compound; symmetry; functional; remark; result
trigonal Cu2 Ge1 La6 Se14 Si1; No. 143; r2SCAN; -; "hole mass (harmonic mean over directions) 0.921 m_e; highest zone-centre vibration of the computed cell 435.0 cm⁻¹; energy of mixing from La3CuSiSe7 and La3CuGeSe7 in the P63 structure 0.147 meV/atom"
rhombohedral Lu1 O1 P1 Zn1; No. 166; LDA; -; hole mass (harmonic mean over directions) 0.329 m_e
GaAlAsSb; P3m1; PBEsol; doubtful: the gap is so narrow that the bands may be inverted; hole mass (harmonic mean over directions) 0.127 m_e
monoclinic S2 Sb6 Se1 Zn3; No. 8; HSE06+D3(BJ); -; "hole mass (harmonic mean over directions) 0.229 m_e; energy of mixing from ZnSb2Se and ZnSb2S in the R3m structure -1.082 meV/atom"
Na2YInI6; R3; r2SCAN; doubtful; hole mass (harmonic mean over directions) 3.380 m_e
cubic As1 Ba2 O6 Sc1; No. 225; vdW-DF2; doubtful; hole mass (harmonic mean over directions) 1.302 m_e
rhombohedral I6 K1 La1 Na2; No. 146; r2SCAN; doubtful; hole mass (harmonic mean over directions) 1.381 m_e
Cs2KOCl; P4/mmm; PBEsol; -; "hole mass (harmonic mean over directions) 0.809 m_e; shear modulus (Hill average) 9.95 GPa; Young's modulus (Hill average) 25.36 GPa; elastic constant C11 39.66 GPa; elastic constant C12 7.75 GPa"
tetragonal At2 Zn1; No. 137; PBEsol; -; hole mass (harmonic mean over directions) 0.865 m_e
tetragonal Be1 Cd2 Hg1 Te4; No. 121; GAM; -; "hole mass (harmonic mean over directions) 0.132 m_e; shear modulus (Hill average) 15.85 GPa; Young's modulus (Hill average) 40.87 GPa; elastic constant C11 46.53 GPa; elastic constant C12 24.72 GPa; elastic constant C13 25.34 GPa"
tetragonal Bi1 Li2 O4 Tl1; No. 121; PBEsol; -; "hole mass (harmonic mean over directions) 0.801 m_e; elastic constant C11 178.2 GPa; elastic constant C12 61.62 GPa; elastic constant C13 54.24 GPa; elastic constant C33 49.67 GPa"
monoclinic Ag2 S1 Se1 Sn1 Te1; No. 9; HISS; -; "hole mass (harmonic mean over directions) 1.126 m_e; energy of mixing from Ag2SnSSe2 and Ag2SnSTe2 in the Cmc21 structure 2.139 meV/atom"
monoclinic La1 S4 Tl2 Y1; No. 10; MS1; -; hole mass (harmonic mean over directions) 0.401 m_e
cubic Ca2 O6 Sc1 Ta1; No. 225; r2SCAN; doubtful; hole mass (harmonic mean over directions) 1.280 m_e
tetragonal Mg1 Mo1 O4; No. 141; r2SCAN; -; hole mass (harmonic mean over directions) 4.122 m_e
LaAlBr6; Fm-3m; AM05; doubtful; hole mass (harmonic mean over directions) 1.403 m_e